DFT results

At the transition-state theory on r2SCAN+rVV10 level, the reaction MoCl5 → MoCl4* + Cl* at a full inhibitor layer of pyrrole (bound by pyrrole → C4H4N* + ½ H2; 4.6 per nm²), less one molecule per cell, on bare Mo(110) (1.54 nm² cell, gas at 10 Pa) (remark: not checked against measurements; the inhibitors move aside, over an unknown barrier; with estimated vibrations) shows a log10 of the forward turnover frequency in s⁻¹ at 400 °C, neglecting the reverse reaction of 4.1. According to transition-state theory on ωB97M-V//r2SCAN+rVV10, the reaction O-H* + Mo(C6H6)2 → O-Mo(C6H6)(C6H6·H)* at a full inhibitor layer of (dimethylamino)trimethylsilane (bound by SiMe3(NMe2) + H* → SiC3H9* + C2H7N; 2.8 per nm²), less one molecule per cell, on amorphous SiO$_{2}$ with 4.1 OH/nm² (1.45 nm² cell, gas at 10 Pa) (remark: not checked against measurements; a structure isn't fully relaxed; one patch of a glass that a learned potential made; the slab has a lower form; with estimated vibrations) has a log10 of the forward turnover frequency in s⁻¹ at 250 °C, neglecting the reverse reaction of -17.5.